Simulation summary

At the unimolecular rate theory on ωB97M(2)//PBE0-D3(BJ) level, gaseous MoOF4 (10 Pa in 100 Pa of N2) (remark: the same calculation in ωB97M-V missed its lab check on main-group rates) shows a log10 of an upper bound on the total one-step unimolecular decomposition rate in s⁻¹ (100 °C) of -41.3, a log10 of an upper bound on the total one-step unimolecular decomposition rate in s⁻¹ (200 °C) of -28.7, a log10 of an upper bound on the total one-step unimolecular decomposition rate in s⁻¹ (300 °C) of -20.7 and a log10 of an upper bound on the total one-step unimolecular decomposition rate in s⁻¹ (400 °C) of -15.2.
According to unimolecular rate theory on ωB97M(2)//PBE0-D3(BJ), gaseous Ru(CO)4 (10 Pa in a N2 background of 100 Pa) (remark: the same calculation in ωB97M-V missed its lab check on main-group rates; faster routes may be missing) has a log10 of an upper bound on the total one-step unimolecular decomposition rate in s⁻¹ (100 °C) of -6.3, a log10 of an upper bound on the total one-step unimolecular decomposition rate in s⁻¹ (200 °C) of -1.0, a log10 of an upper bound on the total one-step unimolecular decomposition rate in s⁻¹ (300 °C) of 2.4, a log10 of an upper bound on the total one-step unimolecular decomposition rate in s⁻¹ (400 °C) of 4.8 and a temperature at which an upper bound on the total one-step unimolecular decomposition rate reaches 0.01 s⁻¹ of 175 °C.
According to unimolecular rate theory on CCSD(T)//PBE0-D3(BJ), gaseous CH3N(CH3)CH2CH2NCH2 (10 Pa in a N2 background of 100 Pa) (remark: the same calculation in ωB97M-V missed its lab check on main-group rates; faster routes may be missing) has a log10 of an upper bound on the total one-step unimolecular decomposition rate in s⁻¹ (100 °C) of -19.5, a log10 of an upper bound on the total one-step unimolecular decomposition rate in s⁻¹ (200 °C) of -11.8, a log10 of an upper bound on the total one-step unimolecular decomposition rate in s⁻¹ (300 °C) of -6.3, a log10 of an upper bound on the total one-step unimolecular decomposition rate in s⁻¹ (400 °C) of -2.3 and a temperature at which an upper bound on the total one-step unimolecular decomposition rate reaches 0.01 s⁻¹ of 410 °C.
According to unimolecular rate theory on ωB97M(2)//PBE0-D3(BJ), gaseous TiI3 (10 Pa in 100 Pa of N2) (remark: the same calculation in ωB97M-V missed its lab check on main-group rates) has a log10 of an upper bound on the total one-step unimolecular decomposition rate in s⁻¹ (100 °C) of -25.5, a log10 of an upper bound on the total one-step unimolecular decomposition rate in s⁻¹ (200 °C) of -17.6, a log10 of an upper bound on the total one-step unimolecular decomposition rate in s⁻¹ (300 °C) of -12.5, a log10 of an upper bound on the total one-step unimolecular decomposition rate in s⁻¹ (400 °C) of -9.0 and a temperature at which an upper bound on the total one-step unimolecular decomposition rate reaches 0.01 s⁻¹ of 780 °C.
According to unimolecular rate theory on CCSD(T)//PBE0-D3(BJ), gaseous CpH (10 Pa in a N2 background of 100 Pa) (remark: the same calculation in ωB97M-V missed its lab check on main-group rates; faster routes may be missing) has a log10 of an upper bound on the total one-step unimolecular decomposition rate in s⁻¹ (100 °C) of -31.2, a log10 of an upper bound on the total one-step unimolecular decomposition rate in s⁻¹ (200 °C) of -21.0, a log10 of an upper bound on the total one-step unimolecular decomposition rate in s⁻¹ (300 °C) of -14.3, a log10 of an upper bound on the total one-step unimolecular decomposition rate in s⁻¹ (400 °C) of -9.6 and a temperature at which an upper bound on the total one-step unimolecular decomposition rate reaches 0.01 s⁻¹ of 665 °C.
According to unimolecular rate theory on ωB97M-V//PBE0-D3(BJ), gaseous NbH3Cp2 (10 Pa in a N2 background of 100 Pa) (remark: this method missed its lab check on main-group rates; the fastest channel needs a change of spin, so may be far slower) has a log10 of an upper bound on the total one-step unimolecular decomposition rate in s⁻¹ (100 °C) of 4.8, a log10 of an upper bound on the total one-step unimolecular decomposition rate in s⁻¹ (200 °C) of 6.1, a log10 of an upper bound on the total one-step unimolecular decomposition rate in s⁻¹ (300 °C) of 6.6 and a log10 of an upper bound on the total one-step unimolecular decomposition rate in s⁻¹ (400 °C) of 6.7.
According to unimolecular rate theory on PBE0-D3(BJ), gaseous cyclo[C(CH3)(SiCl3)CHCHCHCH] (10 Pa in a N2 background of 100 Pa) (remark: the same calculation in ωB97M-V missed its lab check on main-group rates; faster routes may be missing) has a log10 of an upper bound on the total one-step unimolecular decomposition rate in s⁻¹ (100 °C) of -18.7, a log10 of an upper bound on the total one-step unimolecular decomposition rate in s⁻¹ (200 °C) of -10.4, a log10 of an upper bound on the total one-step unimolecular decomposition rate in s⁻¹ (300 °C) of -5.0, a log10 of an upper bound on the total one-step unimolecular decomposition rate in s⁻¹ (400 °C) of -1.3 and a temperature at which an upper bound on the total one-step unimolecular decomposition rate reaches 0.01 s⁻¹ of 380 °C.
At the unimolecular rate theory on ωB97M-V//PBE0-D3(BJ) level, gaseous NHCHCHNH (10 Pa in a N2 background of 100 Pa) (remark: this method missed its lab check on main-group rates; faster routes may be missing) shows a log10 of an upper bound on the total one-step unimolecular decomposition rate in s⁻¹ (100 °C) of -36.3, a log10 of an upper bound on the total one-step unimolecular decomposition rate in s⁻¹ (200 °C) of -24.9, a log10 of an upper bound on the total one-step unimolecular decomposition rate in s⁻¹ (300 °C) of -17.6, a log10 of an upper bound on the total one-step unimolecular decomposition rate in s⁻¹ (400 °C) of -12.4 and a temperature at which an upper bound on the total one-step unimolecular decomposition rate reaches 0.01 s⁻¹ of 800 °C.